[r²SCAN+rVV10] Cs3BaCe2S6 (C2/m): NN Ce–S separation = 2.82 angstrom, NN Ba–S separation = 3.11 angstrom, NN Cs–S separation = 3.38 angstrom